First-principles data

Calculations on interstitial Fe in alpha-Al2O3 [R-3c] (charge +3, spin 1/2, about Ci symmetry, nucleus: Al with 6 O at 1.80 to 2.10 Å, 2.85 Å from the atom with the most spin, mean of 2 alike, the higher in isotropic coupling's size of 2 such) with r2SCAN on HSE06 geometries yield a quadrupole coupling eQVzz/h of ²⁷Al of -2.92 MHz and a net spin on the atom (in its Voronoi cell) of 0.002 electrons.

With r2SCAN on HSE06 geometries, we obtain for a P_{Al} center in wurtzite AlN [P63mc] (charge +1, spin 1/2, about Cs symmetry, nucleus: Al with 4 N at 1.87 to 1.95 Å, 3.13 Å from the atom with the most spin, mean of 2 alike) (remark: this charge is never the stable one) a quadrupole coupling eQVzz/h of ²⁷Al of 7.56 MHz and a net spin on the atom (in its Voronoi cell) of 0.012 electrons.

With PBEsol on HSE06 geometries, we obtain for the N_{i}–Al_{Ga} center in wurtzite GaN [P63mc] (charge 0, spin 1/2, about C1 symmetry, nucleus: Al with 5 N at 1.85 to 2.15 Å, part of the defect, 1.85 Å from the atom with the most spin) a quadrupole coupling eQVzz/h of ²⁷Al of 9.33 MHz and a net spin on the atom (in its Voronoi cell) of 0.011 electrons.

Calculations on the O_{i}–Al_{Ga} center in β-Ga2O3 (charge -1, spin 1/2, on the Ga site with 6 O at a mean 2.00 Å, about C1 symmetry, nucleus: Al with 6 O at 1.81 to 2.02 Å, part of the defect, 3.47 Å from the atom with the most spin) with PBEsol on HSE06 geometries (remark: this charge is never the stable one) yield a quadrupole coupling eQVzz/h of ²⁷Al of -6.05 MHz and a net spin on the atom (in its Voronoi cell) of 0.002 electrons.

Calculations on the V_{Si}–Al_{Si} center in diamond cubic Si [Fd-3m] (charge -2, spin 1/2, about C2h symmetry, nucleus: Al with 6 Si at 2.70 to 2.74 Å, part of the defect, 2.73 Å from the atom with the most spin) with r2SCAN on HSE06 geometries yield a quadrupole coupling eQVzz/h of ²⁷Al of 2.09 MHz and a net spin on the atom (in its Voronoi cell) of 0.008 electrons.

With DD-PBE0 on HSE06 geometries, we obtain for the V_{Zn}–Al_{Ga} center in InGaZnO4 [P2/m] (Ga and Zn ordered in rows, charge -1, spin 1/2, about C1 symmetry, nucleus: Al with 5 O at 1.81 to 1.99 Å, part of the defect, 3.98 Å from the atom with the most spin) (remark: this charge is never the stable one) a quadrupole coupling eQVzz/h of ²⁷Al of 2.08 MHz and a net spin on the atom (in its Voronoi cell) of 0.000 electrons.